chlorine adatom on a clean copper (110) surface, coverage 0.93 per nm² by r2SCAN+rVV10 → closest bonding distance of adsorbate Cl to surface Cu 2.24 angstrom